According to DFT (PBEsol), the Σ41 (443)[1-10] symmetric tilt grain boundary in fcc Ir (remark: the same calculation in r2SCAN missed its lab check; a lower structure may exist) has a grain boundary formation energy of 1.587 J m⁻².
According to r2SCAN meta-GGA, the asymmetric 52.2° grain boundary (5 -11 3)/(-5 -9 7) (Σ31) in bcc W (remark: not checked against measurements) has a GBE of 2.67 J m⁻².
At the RPBE level, the asymmetric 50° grain boundary (-3 0 1)/(-5 -1 8) in C11b MoSi2 (remark: not checked against measurements) shows a GBE of 2.12 J m⁻².
According to RPBE, the (11-25) symmetric tilt boundary about the [1-100] axis in hexagonal close-packed Ru (remark: the same calculation in r2SCAN missed its lab check) has a grain boundary formation energy of 1.956 J m⁻².
At the r2SCAN meta-GGA level, the fcc Rh Σ13(510)/[001] STGB (remark: this method missed its lab check) shows a GBE of 1.587 J m⁻² and a Vxs/A of 0.33 Å.
According to r2SCAN meta-GGA, the Σ79 (10 7 3)[-111] symmetric tilt grain boundary in fcc Cu (remark: this method missed its lab check) has a GBE of 0.979 J m⁻² and a Vxs/A of 0.29 Å.
At the DFT (PBEsol) level, the Fe grain boundary (bcc, Σ25, symmetric tilt, rotation axis [11-2], plane (534)) (remark: the same calculation in r2SCAN missed its lab check; the boundary has opposed moments) shows a grain boundary formation energy of 1.638 J m⁻².
According to r2SCAN meta-GGA, the Σ67 (337)[1-10] symmetric tilt grain boundary in rock-salt TiC (remark: not checked against measurements) has a GBE of 2.186 J m⁻² and a Vxs/A of 0.18 Å.
At the r2SCAN meta-GGA level, the asymmetrical (-1 1 0)/(0 0 -1) tilt grain boundary formed by a 90.0° relative rotation around [110] in the CsCl-type phase of RuAl (remark: not checked against measurements) shows a GBE of 1.55 J m⁻².
At the r2SCAN meta-GGA level, the Σ25 (534)[11-2] symmetric tilt grain boundary in CsCl-type RhAl (remark: not checked against measurements) shows a GBE of 1.637 J m⁻² and a Vxs/A of 0.42 Å.
According to r2SCAN meta-GGA, the Σ37 (610)[001] symmetric tilt grain boundary in fcc Ag (remark: this method missed its lab check) has a GBE of 0.528 J m⁻² and a Vxs/A of 0.26 Å.
According to RPBE, the (31-41) twin boundary in WC-type WC (remark: not checked against measurements) has a grain boundary formation energy of 3.423 J m⁻².
At the DFT (PBEsol) level, the Σ75 (7-51)[11-2] symmetric tilt grain boundary in rock-salt ZrN (remark: not checked against measurements) shows a grain boundary formation energy of 2.410 J m⁻².
At the RPBE level, Σ3 [1-10] asymmetric tilt grain boundary with (552)/(112) boundary planes in fcc Al (remark: the same calculation in r2SCAN missed its lab check; sensitive to the k-points) shows a grain boundary formation energy of 0.177 J m⁻².
At the DFT (PBEsol) level, the Σ7 (111) twist grain boundary in fcc Au (remark: the same calculation in r2SCAN missed its lab check; sensitive to the k-points) shows a grain boundary formation energy of 0.213 J m⁻².
At the HSE06 hybrid DFT level, the SnO2 (rutile) (201)[010] STGB (remark: not checked against measurements; may depend on the cell's size) shows a grain boundary formation energy of 1.986 J m⁻².
According to RPA, the Σ19 (331)[1-10] symmetric tilt grain boundary in diamond-cubic C (remark: not checked against measurements; a coarse k-mesh) has a grain boundary formation energy of 1.845 J m⁻².
According to DFT (PBEsol), the (20-23) twin grain boundary in WC-structure MoP (remark: not checked against measurements) has a grain boundary formation energy of 1.195 J m⁻².
At the r2SCAN meta-GGA level, the asymmetric 48.9° grain boundary (1 -4 0)/(-10 -2 7) (Σ51) in CsCl-type IrAl (remark: not checked against measurements) shows a GBE of 1.69 J m⁻².
At the r2SCAN meta-GGA level, the Σ3 (111)[1-10] symmetric tilt grain boundary in bcc Nb (remark: this method missed its lab check; a lower structure of the clean boundary exists) shows a GBE of 1.384 J m⁻² and a Vxs/A of 0.11 Å.
At the r2SCAN meta-GGA level, the asymmetric 38.8° grain boundary (-8 -11 10)/(16 -5 -2) (Σ95) in CsCl-type NiAl (remark: not checked against measurements) shows a GBE of 1.27 J m⁻².
At the r2SCAN meta-GGA level, the (111)[1-10] symmetric tilt grain boundary in β-Sn (remark: this method missed its lab check; r2SCAN puts another bulk phase lower) shows a grain boundary formation energy of 0.254 J m⁻² and a boundary excess volume Vxs per unit area of 0.18 Å.
At the DFT (PBEsol) level, the Σ57 [1-10](558) symmetric tilt GB in body-centered cubic molybdenum (remark: the same calculation in r2SCAN missed its lab check) shows a grain boundary formation energy of 1.701 J m⁻².
At the DFT (PBEsol) level, the Σ13 (31-40)[0001] symmetric tilt grain boundary in hcp Re (remark: the same calculation in r2SCAN missed its lab check) shows a grain boundary formation energy of 1.795 J m⁻².